{"compound": "anticotunnite Mg2Si", "method": "r2SCAN", "lattice parameter a [angstrom]": 7.000, "b lattice parameter [angstrom]": 4.194, "lattice constant c [angstrom]": 7.992}
{"compound": "NbWSi3C5", "space_group": "P3m1", "system": "neutral C vacancy (site 3 of 5), 40-atom cell", "method": "r2SCAN", "mean outward NN displacement Δr around the defect [angstrom]": 0.103, "maximum atomic displacement in the host lattice [angstrom]": 0.124}
{"compound": "ordered Na0.5Li0.5BeAs", "space_group": "P-3m1, trigonal", "system": "neutral antisite arsenic on the beryllium sublattice, 54-site supercell", "method": "r2SCAN", "mean outward NN displacement Δr around the defect [angstrom]": 0.202, "maximum atomic displacement in the host lattice [angstrom]": 0.321}
{"compound": "In4MgMnS8", "space_group": "R3m, rhombohedral", "system": "antimony on the sulfur site (next to 3 In and 1 Mg), 1 of 16 replaced", "method": "SevenNet-l3i5 (machine-learned potential)", "remark": "not the ground state", "ΔE_sub [eV]": 2.2}